Computed values

| Compound | Symmetry | Case | Theory | Remark | Conductance per unit width in the ballistic limit [G₀/nm] | Ballistic conductance normalised to cross-sectional area [×10¹⁵ S/m²] | Ballistic conductance per unit area relative to bulk | (σ/τ)/(σ/τ)_bulk at equal constant τ |
|---|---|---|---|---|---|---|---|---|
| Ta2N | P-3m1 | free-standing 3.92 nm thick (0001) film, 24 atomic layers, both faces Ta-terminated and cut 1.26 Å above the next N layer, 300 K, current along [1-100] | PBEsol + non-self-consistent spin-orbit coupling on rescaled r²SCAN geometries | not checked against measurements | 24.2 | 0.481 | 0.730 | 0.600 |